1. Na2Ni(PO4)F in P21/c: HSE06 size of the largest magnetic moment inside any nickel atomic sphere 1.75 μ_B
2. Fe2As2O7·2H2O in P21/c: HSE06 size of the largest magnetic moment inside any iron atomic sphere 3.47 μ_B
3. NiAsO4 in I41md: HSE06 size of the largest magnetic moment inside any nickel atomic sphere 1.08 μ_B
4. Ni5(PO4)4 in P-1: HSE06 size of the largest magnetic moment inside any nickel atomic sphere 1.73 μ_B, size of the largest magnetic moment inside any oxygen atomic sphere 0.14 μ_B
5. AcFeSbO6 in P-31c: HSE06 size of the largest magnetic moment inside any iron atomic sphere 3.37 μ_B, size of the largest magnetic moment inside any oxygen atomic sphere 0.11 μ_B
6. NaCu2NiCl6 in P-1: HSE06 size of the largest magnetic moment inside any nickel atomic sphere 1.69 μ_B, size of the largest magnetic moment inside any copper atomic sphere 0.35 μ_B
7. Cu3(SeO3)2Cl2 in C2/m: HSE06 size of the largest magnetic moment inside any copper atomic sphere 0.74 μ_B
8. NaCo(SO4)F·2H2O in P21/m: HSE06 size of the largest magnetic moment inside any cobalt atomic sphere 2.63 μ_B